First-principles data

[r2SCAN ΔSCF on r2SCAN+rVV10 geometries] bare Ru(0001), surface Ru atom (bonded to 9 Ru, and to S of the adsorbate; 0.1 Å above the adsorbate-free surface's top heavy atom; one of 2 alike) beside intact adsorbed MeSH, coverage 0.99 per nm² (remark: its lab check passed, but had no case like this; at best metastable, as a reacted form is lower): Ru 3d5/2 XPS peak position on a Fermi-referenced binding-energy scale calibrated with one measured line = 279.75 eV, Ru 3d5/2 core-level shift with respect to the substrate line = -0.24 eV, Ru 3d5/2 initial-state shift vs. the substrate line = -0.23 eV, Ru 3d5/2 final-state shift vs. the substrate line = -0.01 eV